Computed values

gas-phase dissociative electron attachment e⁻ + VH(OEt)3 → VH(OEt)2 + OEt⁻ by PBE0-D3(BJ)//ωB97X-D3(BJ) (remark: not checked against measurements) -> thermodynamic energy threshold E_thr at 0 K 1.71 eV
orthorhombic lead zirconium oxide, interstitial As (As_i), with the pure elements as reservoirs by hybrid DFT (HSE06) (remark: a lower state may be missing; not checked against measurements) -> formation energy with the Fermi level at midgap 2.92 eV, equilibrium charge state for a mid-gap Fermi level 3 e, formation energy in the +3 charge state with the Fermi level at the valence band maximum -2.96 eV, formation energy in the +2 charge state with the Fermi level at the valence band maximum -0.71 eV, formation energy in the -1 charge state with the Fermi level at the valence band maximum 6.60 eV, formation energy in the -3 charge state with the Fermi level at the valence band maximum 12.30 eV
monoclinic zirconium oxide (No. 14), Sr atom occupying a Zr lattice site adjacent to a missing O atom (Sr_Zr–v_O), charge 0, on the O site with 3 Zr at 2.05 to 2.16 Å, atom: O with 2 Zr at 1.96 to 2.07 Å and 1 Sr at 2.28 Å, 2.3 Å from the defect by DFT (r2SCAN) -> net Bader charge on O in the ground state -1.29 e, Bader charge difference Δq of O (defective minus pristine crystal) 0.01 e
amorphous Si3N4 functionalized with NH2 (4.3/nm²) and NH (4.3/nm²), etch step (*N)2(*NH)SiF + HF(g) + NH3(g) → (*N)(*NH)SiF2 + *NH + NH3(g) (HF breaking the Si-N back bond (to *N), with NH3 as the proton's relay), at the Si that starts bonded to F at 1.61, N at 1.70, N at 1.78 and N at 1.82 Å, whose 1.78 Å bond breaks, 1.16 nm² cell by HSE06-D3(BJ)//r²SCAN+rVV10 (remark: not checked against measurements; a better way to the gas may need less; its edge-sharing tetrahedra may be unusually reactive; one patch of a glass that a learned potential made; one site of one small amorphous model; other bonds change too; the surface is metastable, as it has a lower form) -> E_des of the gaseous product 0.25 eV
bare CoSi2(111), ending in a Si-Co-Si trilayer, C atom (bonded to 3 H and N; C-N 1.44 Å) of intact adsorbed Al(NMe2)3, coverage 0.91 per nm² by r²SCAN ΔSCF on r²SCAN+rVV10 geometries (remark: not checked against measurements; the hole is probably overscreened in this small cell) -> core-level C 1s binding-energy shift (relative to C bonded to 3 H and N in gaseous Al(NMe2)3, after adding the adsorbate-free surface's work function) -0.62 eV, final-state (screening) part of the C 1s shift (relative to C bonded to 3 H and N in gaseous Al(NMe2)3, after adding the adsorbate-free surface's work function) -1.65 eV
monoclinic (P21/c) ZrO2 with Al on 6.25% of the cation sites and Cl on 3.12% of the anion sites, stress-free, one quasi-random Zr30Al2O62Cl2 cell by DFT (LDA) (remark: not checked against measurements) -> shortest axis of the pseudocubic unit cell 5.098 Å, median of the three pseudocubic lattice parameters 5.165 Å, longest pseudocubic lattice parameter 5.280 Å
IGZO, PKA on the O sublattice, layered, Ga/Zn-ordered structure, axes b < a < c, bonded to 3 In and 1 Zn, 182-atom cell at 0 K, kicked about 3° off [-100], 30° from pointing at a bonded neighbour, on a line that passes 1.1 Å from the In atom 1.9 Å ahead, one trajectory after a recoil of 17.2 eV by PBEsol on r²SCAN geometries (remark: not checked against measurements; may be off, as a trajectory didn't conserve energy well; may depend on the k-points and the cell's size) -> maximum potential energy along the trajectory relative to the perfect crystal 11.73 eV
sinoite (disilicon dinitride oxide), N-on-O antisite adjacent to a N-on-O antisite (N_O–N_O), charge +2 by DFT (r2SCAN) -> Bader charge on a single N atom at 3.2 Å from the defect centre -2.29 e, Bader charge on a single N atom at 3.3 Å from the defect centre -2.29 e, average net Bader charge of 2 nitrogen atoms at a distance of 3.6 Å from the defect centre -2.28 e, Bader charge on a single O atom at 3.9 Å from the defect centre -1.63 e, average net Bader charge of 2 nitrogen atoms at a distance of 4.0 Å from the defect centre -2.29 e
bare Ir(111) slab, Cl atom (in Cl4Mo; bonded to Mo) of the adsorbed product of the step MoCl5 → MoCl4* + Cl*, coverage 0.98 per nm² by PBEsol ΔSCF on r²SCAN+rVV10 geometries (remark: not checked against measurements; the product may have lower forms) -> ΔBE(Cl 2p3/2) vs. Cl bonded to H in HCl(g) (adsorbate-free surface work function Φ added) -3.84 eV
bare Al(111) slab, surface Al atom (bonded to 6 Al, and to Cl and W of the adsorbate; 0.3 Å above the adsorbate-free surface's top heavy atom) beside the adsorbed product of the step WCl5 → WCl4* + Cl*, coverage 0.91 per nm² by r²SCAN on r²SCAN+rVV10 geometries (remark: the product may have lower forms) -> Al Bader charge (ground state) 0.83 e, final-state partial charge on Al from Bader analysis, including the charge of the core hole -0.41 e
beta-Ga2O3 (C2/m), F on O's site next to In on Ga's site, charge +1, on the Ga site with 6 O at 1.94 to 2.07 Å and the O site with 3 Ga at 1.84 to 1.94 Å by DFT (r2SCAN) (remark: such values missed their lab check) -> O 1s binding energy shift relative to defect-free bulk in the initial-state approximation (single atom 2.2 Å from the defect centre) 0.65 eV, initial-state O 1s core-level binding-energy shift relative to the perfect crystal, averaged over 2 atoms 2.4 Å from the defect center 0.34 eV, O 1s binding energy shift relative to defect-free bulk in the initial-state approximation (single atom 2.5 Å from the defect centre) 0.31 eV, O 1s binding energy shift relative to defect-free bulk in the initial-state approximation (single atom 2.9 Å from the defect centre) 0.69 eV, initial-state O 1s core-level binding-energy shift relative to the perfect crystal (single atom 3.1 Å from the defect center, lower value of the 2 inequivalent sites at that distance) 0.42 eV, O 1s BE(defective) − BE(pristine), initial state only, single atom, higher-valued of 2 kinds of site at 3.1 Å from the defect centre 0.50 eV
gaseous HfCl3(hmds)⁺, doublet, cation of: (bis(trimethylsilyl)amido)trichlorohafnium by ωB97X-D3(BJ) -> Hf Hirshfeld charge 0.73 e, Hirshfeld atomic charge of each Cl -0.11 e, summed Hirshfeld atomic charges of the bis(trimethylsilyl)amido ligand 0.59 e, Hirshfeld atomic spin population of hafnium 0.04, unpaired spin population on each chlorine from Hirshfeld analysis 0.01, Hirshfeld spin population on the bis(trimethylsilyl)amido ligand 0.94
amorphous In-Ga oxide (In:Ga = 2:1), O atom (bonded to 1 In and 2 Ga; 3.03 Å from the defect) at an O vacancy (charge 0; the missing O was bonded to 2 In and 1 Ga; nearest metals In at 1.6 Å, Ga at 1.7 Å, In at 2.6 Å, In at 3.3 Å and In at 3.6 Å) by DFT (r2SCAN) (remark: such values missed their lab check; a learned potential made the glass) -> nuclear quadrupole coupling constant C_Q of ¹⁷O 5.58 MHz, asymmetry parameter η of the electric field gradient tensor 0.27
bare RuAl(110), ordered monolayer of the thiol C12H23F3S (R-SH → RS* + ½ H2, R = 12,12,12-trifluorododecyl), 3.99 molecules per nm², 1 per cell by rev-vdW-DF2 (remark: r2SCAN+rVV10's magnetism here may be an artefact) -> number of gauche torsions along the tails, Ng 0 per cell, average number of bonds between adsorbate and surface, Nb 2 per molecule, average distance from the adsorbate's S to the surface Ru atoms it is bonded to 2.34 Å
an N vacancy near the interface of Al2SiO5 on GaN(0001), 6.1 Å into the GaN from interface 2, the N face, (000-1), of GaN against Al2SiO5, at a site bonded to 4 Ga by TASK (remark: one site in one model; not converged with the cell's size; an unsure charge correction; the same calculation in HSE06 missed its lab check) -> E(+3/+1) − EV, with EV of GaN 0.37 eV
indium gallium oxide (amorphous, 1 In per 5 Ga), O atom (bonded to 1 In and 2 Ga; 2.44 Å from the defect) at interstitial H (charge -1; as H on metal; nearest metals Ga at 1.7 Å, Ga at 1.8 Å, Ga at 2.7 Å, Ga at 3.2 Å and Ga at 3.2 Å) by LAK on r²SCAN geometries (remark: such values missed their lab check; a learned potential made the glass; usually not the lowest form at this charge) -> nuclear quadrupole coupling constant C_Q of ¹⁷O 5.28 MHz